First-principles data

Formula & System & Theory & Remark & Result \\
\hline
ruthenium(0001) carrying a quarter monolayer of oxygen in hcp hollows, (2×2) & band of the C-C stretch of CH bonded to two C and Pt (mixed with the bend of CH bonded to two C and Pt; the 2nd highest in wavenumber of 4 such; one mode per cell) at the reacting site after the step Pt(MeCp)Me3 → C9H15Pt* + H* (Pt(MeCp)Me3 dissociates at a C-H bond of the ring's methyl), 1.0 nm² cell & PBEsol & such values missed their lab check in r2SCAN+rVV10; the product may have lower forms & harmonic frequency 1356 cm^-1 \\
α-cristobalite SiO2(101) slab bearing 4.9 single silanols (≡Si-OH) per square nanometer of surface & band of the Si-O stretch of OH bonded to Hf and Si (one mode per cell) at the reacting site before the step O-HfCl3* + NH3 → O-HfCl2(NH2)* + HCl (earlier: HfCl4 binds at O-H and loses Cl as HCl), 1.6 nm² cell & PBEsol & such values missed their lab check in r2SCAN+rVV10; less sure, as it couples to atoms that were held & harmonic frequency 809 cm^-1 \\
hydroxylated monoclinic HfO2(-111), with 2.3 terminal OH and 2.3 bridging OH per nm² & band of the symmetric Hf-O stretch of OH bonded to two Hf (mixed with the antisymmetric Hf-O stretch of O bonded to four Hf; one mode per cell) at the reacting site after the step O-HfCl3* + H2O → O-HfCl2(OH)* + HCl (earlier: HfCl4 binds at O-H and loses Cl as HCl), 1.3 nm² cell & r2SCAN+rVV10 & such values missed their lab check in r2SCAN+rVV10; the product may have lower forms; less sure, as it couples to atoms that were held & harmonic frequency 511 cm^-1; harmonic frequency with H replaced by D 500 cm^-1 \\
bare p(2x2) Ge(100) slab with buckled Ge–Ge dimers & band of the symmetric C-H stretch of CH3 bonded to N (one mode per cell) at the reacting site after the step SiMe3(NMe2) → SiMe3* + NMe2*, 1.3 nm² cell & r2SCAN+rVV10 & the product may have lower forms & harmonic frequency 2927 cm^-1; fundamental frequency in the Morse oscillator model 2799 cm^-1; harmonic frequency with H replaced by D 2107 cm^-1 \\
GaN(10-10), with one NH2 on each top Ga and one H on each top N & band of the bend of NH bonded to three Ga (2 modes per cell) at the reacting site after the step N-H* + HfCl4 → N-HfCl3* + HCl, 1.0 nm² cell & r2SCAN+rVV10 & the product may have lower forms & intensity-weighted band centre (harmonic) 982 cm^-1; harmonic frequency with H replaced by D 749 cm^-1 \\
H-passivated Si(100)-2×1 surface made up of H–Si–Si–H dimers & band of the bend of CH bonded to two C (the 6th highest in wavenumber of 7 such; one mode per cell) at the reacting site after the step Si-H* + CoCp2 → Si-C5H5* + CoH(C5H5), 1.2 nm² cell & PBEsol & the product may have lower forms & harmonic frequency 742 cm^-1 \\
hydroxylated α-Al2O3(0001) (15.3 bridging OH/nm²) & band of the antisymmetric Si-C stretch of CH3 bonded to Si (mixed with the Al-O stretch of OH bonded to two Al; rock of CH3 bonded to Si; 2 modes per cell) at the reacting site before the step O-SiMe3* + TiCl4 → O-TiCl3* + SiMe3Cl (earlier: SiMe3(NMe2) binds at O-H and loses NMe2 as HNMe2), 1.4 nm² cell & rev-vdW-DF2 & such values missed their lab check in r2SCAN+rVV10 & intensity-weighted band centre (harmonic) 648 cm^-1 \\
β-Si3N4(0001) with 6.0 NH2/nm² and 6.0 NH/nm² & band of the antisymmetric N-H stretch of NH2 bonded to Hf (one mode per cell) at the reacting site before the step N-HfCl2(NH2)* + NH3 → N-HfCl(NH2)2* + HCl (earlier: HfCl4 binds at N-H and loses Cl as HCl, then NH3 replaces the grafted group's Cl with NH2, releasing HCl), 1.5 nm² cell & PBEsol & such values missed their lab check in r2SCAN+rVV10 & harmonic frequency 3442 cm^-1 \\
adsorbate-free amorphous InGaZnO4 & band of the rock of CH3 bonded to two Zn (the higher in wavenumber of 2 such; one mode per cell) at the reacting site after the step AlMe2* → AlMe* + Me* (earlier: AlMe3 monomer dissociates at its bond to Me), 1.2 nm² cell & rev-vdW-DF2 & such values missed their lab check in r2SCAN+rVV10; one small patch, and a learned potential made the glass; the product may have lower forms & harmonic frequency 679 cm^-1 \\